First-principles data

formula, theory, remark, dissociation barrier of adsorbed N₂ (r2SCAN) [eV], kinetic barrier to dissociative adsorption of N₂ gas with the r2SCAN meta-GGA [eV], r2SCAN dissociative adsorption energy of N₂ (adjacent fragments) [eV], transition-state energy ETS for dissociative adsorption of N₂ (r²SCAN) [eV]
(111) C15 Laves phase BaPt₂ surface, DFT-r2SCAN, "on (111), next to Ba and Pt", 3.56, 2.30, 2.06, 2.296